Calculated properties

Crystal, Symmetry, Method, Bulk modulus K [GPa]
SrCuInSe3, P21/m, r2SCAN+rVV10, 51
In9Y2Ca, "P4/mmm, no. 123", r²SCAN, 54
Pd13Si2, "P-1, no. 2", r²SCAN, 162
Fe3As, "Pm-3m, no. 221", r²SCAN, 153